Calculated properties

With r2SCAN meta-GGA, we obtain for monoclinic CsLiCl2F8 [C2/m] an electron effective mass m* of 1.50 mₑ.
With r2SCAN meta-GGA, we obtain for trigonal LiEuGaF6 [P-31c] an electron effective mass m* of 0.56 mₑ.
Calculations on orthorhombic Ag5VS4Cl2 [Amm2] with r2SCAN meta-GGA yield an electron effective mass m* of 0.56 mₑ.
With r²SCAN+rVV10, we obtain for triclinic C8H14O8 [P-1] an electron effective mass m* of 14.00 mₑ.